Computed values

[r²SCAN] elemental rhodium in Fm-3m, no. 225, nickel replacing rhodium at the intrinsic stacking fault on the (111) plane: Bader charge of Ni (on the site nearest the fault plane) = 0.26 e, distance from Ni to its nearest atom (on the site nearest the fault plane) = 2.665 Å, Bader charge of Ni (far from the fault) = 0.26 e, distance from Ni to its nearest atom (far from the fault) = 2.668 Å, relaxation volume (far from the fault) = -2.4 Å³
[scalar-relativistic Hartree-Fock] free pair of neutral potassium and palladium atoms, zero of energy at infinitely separated atoms, lowest electronic state obtained (remark: not checked against measurements): interaction energy (0.6 Å apart) = 903.9 eV, interaction energy (0.7 Å apart) = 536.2 eV, interaction energy (0.8 Å apart) = 314.7 eV, interaction energy (0.9 Å apart) = 190.6 eV, interaction energy (1 Å apart) = 119.8 eV, interaction energy (1.1 Å apart) = 77.41 eV
[a collision-limit estimate on CCSD(T)//PBE0-D3(BJ)] gas-phase reaction Si(NHMe)(OMe)3 → Si(OMe)3 + NHMe (remark: not checked against measurements): log10 of an upper bound on the high-pressure rate constant in s⁻¹ (200 °C) = -30.9, log10 of an upper bound on the high-pressure rate constant in s⁻¹ (300 °C) = -22.2, log10 of an upper bound on the high-pressure rate constant in s⁻¹ (400 °C) = -16.0
[r²SCAN] molybdenum in Im-3m, no. 229, under uniaxial tension along [110], all other stress components relaxed (remark: past the first instability in r2SCAN): distance between the Mo-Mo neighbours that the load stretches most (at 22.5% tensile strain) = 3.129 Å, distance between the Mo-Mo neighbours that the load stretches most (at 25% tensile strain) = 3.176 Å, distance between the Mo-Mo neighbours that the load stretches most (at 27.5% tensile strain) = 3.223 Å, distance between the Mo-Mo neighbours that the load stretches most (at 30% tensile strain) = 3.270 Å, distance between the Mo-Mo neighbours that the load stretches most (at 32.5% tensile strain) = 3.317 Å, distance between the Mo-Mo neighbours that the load stretches most (at 35% tensile strain) = 3.365 Å
[LAK on r²SCAN geometries] a-Ga-Zn-O (cation ratio Ga:Zn = 2:1), O atom (bonded to 2 Ga and 1 Zn; 3.96 Å from the defect) at interstitial H (charge +1; as a hydroxyl; nearest metals Ga at 2.2 Å, Ga at 2.3 Å, Ga at 2.6 Å, Ga at 2.8 Å and Ga at 3.4 Å) (remark: such values missed their lab check; a learned potential made the glass; the sign means little, as η is near 1): quadrupole coupling C_Q of ¹⁷O = -4.98 MHz
[PW6B95-D3(BJ)//ωB97X-D3(BJ)] the gas-phase reaction HfCpCl3 + cyclo[CH2SiH2CH2SiH2] → Hf(CH2SiH2CH2SiH2(cyclo[CHCHCHCHCH]))Cl3, second reactant: a molecular model of a carbosilane ring of two Si; surface modeled: a low-k organosilicate (remark: not checked against measurements; the new group bends back onto the metal, which a surface may not allow): reaction enthalpy at 298 K = 78.8 kJ/mol
[transition-state theory on optB88-vdW//r²SCAN+rVV10] clean TiN(100), bis(ethylbenzene)molybdenum adsorbed on a full inhibitor layer of butanal (bound by butanal → C4H7O* + ½ H2; 5.6 per nm²), 1.78 nm² supercell, gas pressure 10 Pa (remark: not checked against measurements; its electronic state is in doubt; with estimated vibrations): log10 of the equilibrium fractional coverage by the intact molecule, ignoring reactions (250 °C) = -6.4
[HSE06] β-trisilicon tetranitride in P63/m, no. 176, substitutional Mn impurity at the Si site (Mn_Si), charge +1, spin 1, about Cs symmetry, nucleus: N with 2 Si at 1.75 to 1.76 Å and 1 Mn at 1.78 Å, 1.78 Å from the atom with the most spin, mean of 2 alike: net p spin on the atom (in its PAW sphere) = 0.003 electrons
[scalar-relativistic r²SCAN] free pair of neutral bromine and tin atoms, unrestricted formalism, lowest electronic state obtained: net number of unpaired spins (1.4 Å apart) = 1, net number of unpaired spins (1.5 Å apart) = 1, net number of unpaired spins (1.6 Å apart) = 1, net number of unpaired spins (1.8 Å apart) = 1, net number of unpaired spins (2 Å apart) = 1, net number of unpaired spins (2.2 Å apart) = 1
[CCSD(T)//ωB97X-D3(BJ)] the gas-phase dissociation CF3C≡CH → CF2CCH + F, parent molecule: 3,3,3-trifluoropropyne (remark: not checked against measurements): bond dissociation energy at 0 K = 5.05 eV
[harmonic transition-state theory on rev-vdW-DF2] H-transfer step from adsorbed CCH2CH2CCCH2CHC to the Ir(111) surface, CCH2CH2CCCH2CHC* → CCH2CH2CCCHCHC* + H* (remark: this method missed its lab check on barriers): log10 of the forward rate constant in s⁻¹ (200 °C) = 3.6, log10 of the forward rate constant in s⁻¹ (300 °C) = 5.4, log10 of the forward rate constant in s⁻¹ (400 °C) = 6.6, log10 of the backward rate constant in s⁻¹ (300 °C, per site at unit coverages) = 4.2
[PBEsol on r²SCAN+rVV10 geometries] freestanding HfO2 membrane with (111) faces and 6 cation layers, derived from the polar oIII polymorph (Pca2_1), polar c axis, 1×2 supercell, 2 OH⁻ adsorbed on the positive surface and as many H⁺ on the negative surface per 90 Å² cell (remark: not checked against measurements; sensitive to the arrangement of H): vacuum level at the polarization's positive face minus that at its negative face = 0.33 eV
[HISS] c-elemental silicon, vacancy–Se defect pair (V_Si–Se_Si), μ_tot(q = 0) = 2 μB, μ_tot(q = -1) = 1 μB (remark: the spin is unsure; such values missed their lab check): vertical photoionization energy (electron release from charge -1) = 0.26 eV, vertical emission energy if radiative (hole capture at charge -1) = 1.16 eV
[r²SCAN] TaC (B1) Σ3(11-1)/(-1-15)[1-10] ATGB: radius of the largest interstitial hole, to the nearest nucleus = 2.16 Å
[rev-vdW-DF2//r²SCAN+rVV10] a-SiO2 (4.1 OH/nm²), reaction O-H* + HfCp(OMe)3 → O-Hf(OMe)3* + CpH (HfCp(OMe)3 = (cyclopentadienyl)trimethoxohafnium), A = 1.45 nm² per cell (remark: not checked against measurements; one patch of a glass that a learned potential made; the reference surface relaxed to a lower form; the slab has a lower form): reaction energy (from the separated reactants to the adsorbed products) = -1.52 eV, reaction energy (from the separated reactants to the separated products) = -0.80 eV, desorption energy of the gaseous product = 0.72 eV
[ωB97M-V/SMD//B3LYP-D4] third transition state for Si–O bond cleavage in Si(OSiH3)(OH)2-OH (SiO2 cluster model) by HF in water, 3 further explicit waters, etchant at 1 mol/L, associative path; at this point: Si-O breaks: Si-O Wiberg bond order (bond to the leaving group) = 0.20, intrinsic atomic orbital charge on the central Si = 1.96 e, intrinsic atomic orbital charge on the leaving O = -0.75 e
[TASK on r²SCAN geometries] 4H-SiC (P63mc) with Ga on 6.25% of the Si sites (3.0×10²¹ cm⁻³), periodic array of neutral dopants, site beside 4 C (hexagonal), at the undoped r2SCAN lattice, site symmetry 3m, no spin-orbit coupling (remark: not checked against measurements; another form is close in energy, and other methods may prefer it; its carriers are neither clearly free nor bound; the valence band edge is ill-defined): shift on doping of the lowest level into which the valence band edge splits = -0.356 eV, spectral weight of the lowest level into which the valence band edge splits = 32 %, shift on doping of the second-lowest level into which the valence band edge splits = 0.354 eV, spectral weight of the second-lowest level into which the valence band edge splits = 64 %
[B2GP-PLYP-D3(BJ)//ωB97X-D3(BJ)] Cl atom loss from gaseous HfCl4(AsH3) to form HfCl3(AsH3) (remark: not checked against measurements): bond dissociation energy at 0 K = 5.18 eV
[r²SCAN + a Boltzmann size-effect model] tetragonal pentamolybdenum trisilicide, monocrystalline with (001) top facet, current flow in the plane of that facet and normal to [100], zero surface specularity (remark: not checked against measurements; its bulk resistivity comes from a calculation that missed its lab check): thin-film resistivity at 295 K (5 nm thick) = 52.1 μΩ cm, thin-film resistivity at 295 K (10 nm thick) = 45.6 μΩ cm, thin-film resistivity at 295 K (20 nm thick) = 42.4 μΩ cm
[r²SCAN+rVV10] gaseous 1-methylcyclopentadiene (MeCpH), C atom (bonded to 3 H and C), gas phase, single molecule: bond length C-H = 1.09 Å, bond length C-C = 1.49 Å
[HSE06] O-vacancy defect near the interface of an amorphous HfO2 film on amorphous In2O3, 6.5 Å from interface 1 on the amorphous In2O3 side, bonded to 4 In atoms, E_F at the valence-band top of amorphous In2O3, relative to molecular O2 (remark: one site in one model; a lower structure may be missing; not checked against measurements): formation energy (charge +2) = -1.43 eV
[r²SCAN] metallic silver in Fm-3m, no. 225, interstitial H atom (H_i), lowest-energy site, H coordinated by 6 Ag: vibrational energy ħω of H in the fixed host (lowest of three modes) = 56 meV, vibrational energy ħω of H in the fixed host (middle of three modes) = 56 meV, vibrational energy ħω of H in the fixed host (highest of three modes) = 56 meV
[RPBE//rev-vdW-DF2] SiF(a) → F(a) + Si(a) on the NbSi2(10-12) surface terminated by Si (remark: not checked against measurements): reaction energy (each species adsorbed separately) = 0.39 eV
[r²SCAN+rVV10] Co-doped, O-deficient tetragonal Hf0.5Zr0.5O2 (P42/nmc) with Co on 3.12% of cation sites and compensating vacancies on 1.56% of O sites, cell and ions relaxed to zero stress, single Zr16Hf15CoO63 SQS cell (remark: not checked against measurements; the cell is held, and may deform if free): mean optical permittivity = 4.92